Computed values

Pb3SnCd2Te6 in P3m1 | HSE06 (remark: doubtful: it includes the strain energy of another functional's geometry) | E_form -0.40 eV per atom
Ti5NbFe6 in #71 | r²SCAN (remark: doubtful: it includes the strain energy of another functional's geometry) | E_form -0.17 eV per atom
Ba2Cd2As2O in #139 | r²SCAN | E_form -1.15 eV per atom
TaNb2WSe8 in Pmm2 | HSE06+D3(BJ) | E_form -0.86 eV per atom
Ni2AuAl4 in #166 | HSE06 (remark: doubtful: it includes the strain energy of another functional's geometry) | E_form -0.41 eV per atom
HfZrS3Te in #156 | rev-vdW-DF2 | E_form -1.50 eV per atom
Na2H4AlO4Cl in #129 | AM05 (remark: doubtful: it includes the strain energy of another functional's geometry) | E_form -1.73 eV per atom
Cd3Zn3S2Se4 in #156 | N12 | E_form -0.57 eV per atom
La4CoPdSn8 in #8 | r²SCAN | E_form -0.71 eV per atom
Hg2Tl4SeS in #10 | r²SCAN | E_form -0.30 eV per atom
Nb4GaO8 in F-43m | r²SCAN | E_form -2.38 eV per atom
MnCoFe2Ni2 in #10 | RPA@PBEsol (remark: doubtful: it includes the strain energy of another functional's geometry) | E_form 0.07 eV per atom
KYFeCl6 in #149 | LDA (remark: doubtful: it includes the strain energy of another functional's geometry) | E_form -1.84 eV per atom
Sr4Zr3O10 in I4/mmm | LDA (remark: doubtful: it includes the strain energy of another functional's geometry) | E_form -3.70 eV per atom
MgHg3S2Se2 in R-3m | r²SCAN | E_form -0.45 eV per atom
Ag2Zn2AlGaSe6 in P1 | PET-OMAD-S+D3(BJ) (machine-learned potential) | E_form -0.46 eV per atom
Ru3NiGe4 in #6 | BEEF-vdW (remark: doubtful: it includes the strain energy of another functional's geometry) | E_form -0.21 eV per atom
FeRhNi6 in #69 | PBEsol | E_form -0.01 eV per atom
Nb2CoIrPt8 in #115 | r²SCAN (remark: doubtful: the run may have ended in a false, metastable or unconverged electronic or spin state) | E_form -0.05 eV per atom
MgMn2C in #160 | SevenNet-0 (machine-learned potential) | E_form 0.01 eV per atom
Cs2HfO3 in P21/c | r2SCAN+D3(BJ) | E_form -2.62 eV per atom
CdZnO2 in #156 | PBEsol+D3 | E_form -1.28 eV per atom
Pb2Cd3SnSe6 in #156 | r²SCAN | E_form -0.61 eV per atom
Pd2S3 in #148 | LAK (remark: doubtful: it includes the strain energy of another functional's geometry) | E_form -0.22 eV per atom